First-principles data

Formula; System; Method; Remark; Result
a-InGaZnO4 model prepared by cooling at 3 K/ps; "O atom (neighbours Zn at 1.84 Å (which has 4 O), Ga at 1.88 Å (5 O), In at 2.14 Å (6 O); 2.32 Å from the defect) at an O vacancy (charge 0; the missing O was bonded to 1 In, 1 Ga and 2 Zn; nearest metals Ga at 1.6 Å, Zn at 1.9 Å, Zn at 2.5 Å, In at 2.5 Å and Ga at 3.5 Å), 1 eV broadening, energy scale calibrated to ZnO's measured peak"; LAK with a full core hole on r2SCAN geometries; "such values missed their lab check; a learned potential made the glass"; "onset of the O K-edge absorption (where the cross-section reaches 0.25 Mb) 531.52 eV; centroid of the O K-edge absorption (over 528 to 548 eV) 539.01 eV; peak energy of the O K-edge absorption (1st of 4 peaks) 534.4 eV; peak energy of the O K-edge absorption (2nd of 4 peaks) 537.9 eV; peak energy of the O K-edge absorption (3rd of 4 peaks) 540.9 eV; peak energy of the O K-edge absorption (4th of 4 peaks) 546.3 eV"
non-crystalline In–Ga–Zn oxide with [In]:[Ga]:[Zn] = 1:3:2; "O atom (neighbours Ga at 1.85 Å (which has 4 O), Ga at 1.88 Å (4 O), In at 2.12 Å (5 O); 3.12 Å from the defect) at an O vacancy (charge +2; the missing O was bonded to 1 In and 2 Ga; nearest metals Ga at 2.2 Å, In at 2.6 Å, Ga at 3.0 Å, Zn at 3.4 Å and In at 3.5 Å), 1 eV broadening, energy scale calibrated to ZnO's measured peak"; r2SCAN with a full core hole; "such values missed their lab check; a learned potential made the glass; includes a lasting rearrangement of the glass"; "onset of the O K-edge absorption (where the cross-section reaches 0.25 Mb) 532.25 eV; centroid of the O K-edge absorption (over 528 to 548 eV) 538.80 eV; peak energy of the O K-edge absorption (1st of 4 peaks) 535.3 eV; peak energy of the O K-edge absorption (2nd of 4 peaks) 537.2 eV; peak energy of the O K-edge absorption (3rd of 4 peaks) 539.4 eV; peak energy of the O K-edge absorption (4th of 4 peaks) 544.9 eV"
non-crystalline In–Ga–Zn oxide with [In]:[Ga]:[Zn] = 5:1:3; O atom (neighbours Zn at 2.01 Å (which has 4 O), In at 2.17 Å (6 O), Zn at 2.34 Å (5 O), In at 2.43 Å (6 O), In at 2.48 Å (6 O)), defect-free, quenched sample 2, rearranged to a lower form, 1 eV broadening, energy scale calibrated to ZnO's measured peak; LAK with a full core hole on r2SCAN geometries; "such values missed their lab check; a learned potential made the glass"; "onset of the O K-edge absorption (where the cross-section reaches 0.25 Mb) 531.29 eV; centroid of the O K-edge absorption (over 528 to 548 eV) 537.95 eV; peak energy of the O K-edge absorption (1st of 3 peaks) 533.0 eV; peak energy of the O K-edge absorption (2nd of 3 peaks) 537.3 eV; peak energy of the O K-edge absorption (3rd of 3 peaks) 543.8 eV"
a-In-Zn-O (cation ratio In:Zn = 1:3); O atom (neighbours Zn at 1.97 Å (which has 4 O), Zn at 1.99 Å (4 O), Zn at 2.01 Å (5 O), Zn at 2.02 Å (4 O)), defect-free, quenched sample 3, 1 eV broadening, energy scale calibrated to ZnO's measured peak; r2SCAN with half a core hole; "such values missed their lab check; a learned potential made the glass"; "onset of the O K-edge absorption (where the cross-section reaches 0.25 Mb) 531.32 eV; centroid of the O K-edge absorption (over 528 to 548 eV) 538.96 eV; peak energy of the O K-edge absorption (1st of 4 peaks) 533.0 eV; peak energy of the O K-edge absorption (2nd of 4 peaks) 537.5 eV; peak energy of the O K-edge absorption (3rd of 4 peaks) 542.8 eV; peak energy of the O K-edge absorption (4th of 4 peaks) 546.7 eV"
amorphous In-Ga-Zn oxide (In:Ga:Zn = 1:3:6); "O atom (neighbours Ga at 1.83 Å (which has 4 O), Zn at 2.05 Å (4 O), Zn at 2.20 Å (4 O), In at 2.24 Å (5 O); 3.28 Å from the defect) at an O vacancy (charge +2; the missing O was bonded to 1 Ga and 3 Zn; nearest metals Zn at 2.1 Å, Zn at 2.4 Å, Ga at 2.5 Å, Ga at 2.9 Å and Zn at 3.2 Å), 1 eV broadening, energy scale calibrated to ZnO's measured peak"; r2SCAN with half a core hole; "such values missed their lab check; a learned potential made the glass; the structure isn't a minimum in HSE06; includes a lasting rearrangement of the glass"; "onset of the O K-edge absorption (where the cross-section reaches 0.25 Mb) 531.94 eV; centroid of the O K-edge absorption (over 528 to 548 eV) 538.61 eV; peak energy of the O K-edge absorption (1st of 2 peaks) 533.7 eV; peak energy of the O K-edge absorption (2nd of 2 peaks) 536.5 eV"
non-crystalline In–Ga–Zn oxide with [In]:[Ga]:[Zn] = 4:2:3; O atom (neighbours Ga at 1.84 Å (which has 4 O), Zn at 1.87 Å (4 O), In at 2.09 Å (6 O)), defect-free, quenched sample 2, 1 eV broadening, energy scale calibrated to ZnO's measured peak; r2SCAN with half a core hole; "such values missed their lab check; a learned potential made the glass"; "onset of the O K-edge absorption (where the cross-section reaches 0.25 Mb) 532.19 eV; centroid of the O K-edge absorption (over 528 to 548 eV) 539.00 eV; peak energy of the O K-edge absorption (1st of 2 peaks) 535.9 eV; peak energy of the O K-edge absorption (2nd of 2 peaks) 538.6 eV"
non-crystalline In–Ga–Zn oxide with [In]:[Ga]:[Zn] = 4:1:1; O atom (neighbours Zn at 2.05 Å (which has 4 O), In at 2.07 Å (6 O), In at 2.12 Å (6 O)), defect-free, quenched sample 4, 1 eV broadening, energy scale calibrated to ZnO's measured peak; LAK with a full core hole on r2SCAN geometries; "such values missed their lab check; a learned potential made the glass"; "onset of the O K-edge absorption (where the cross-section reaches 0.25 Mb) 531.44 eV; centroid of the O K-edge absorption (over 528 to 548 eV) 538.11 eV; peak energy of the O K-edge absorption (1st of 3 peaks) 533.1 eV; peak energy of the O K-edge absorption (2nd of 3 peaks) 538.1 eV; peak energy of the O K-edge absorption (3rd of 3 peaks) 542.0 eV"
amorphous In-Ga-Zn oxide (In:Ga:Zn = 1:1:2); O atom (neighbours Zn at 1.91 Å (which has 4 O), Zn at 1.92 Å (5 O), In at 2.14 Å (6 O)), defect-free, quenched sample 4, 1 eV broadening, energy scale calibrated to ZnO's measured peak; r2SCAN with a full core hole; "such values missed their lab check; a learned potential made the glass"; "onset of the O K-edge absorption (where the cross-section reaches 0.25 Mb) 531.45 eV; centroid of the O K-edge absorption (over 528 to 548 eV) 538.45 eV; peak energy of the O K-edge absorption (1st of 2 peaks) 533.2 eV; peak energy of the O K-edge absorption (2nd of 2 peaks) 540.7 eV"
amorphous Ga2O3; O atom (neighbours Ga at 1.79 Å (which has 4 O), Ga at 1.79 Å (4 O)), defect-free, quenched sample 2, 1 eV broadening, energy scale calibrated to ZnO's measured peak; LAK with a full core hole on r2SCAN geometries; "such values missed their lab check; a learned potential made the glass"; "onset of the O K-edge absorption (where the cross-section reaches 0.25 Mb) 531.85 eV; centroid of the O K-edge absorption (over 528 to 548 eV) 538.82 eV; peak energy of the O K-edge absorption (1st of 3 peaks) 533.9 eV; peak energy of the O K-edge absorption (2nd of 3 peaks) 539.1 eV; peak energy of the O K-edge absorption (3rd of 3 peaks) 543.5 eV"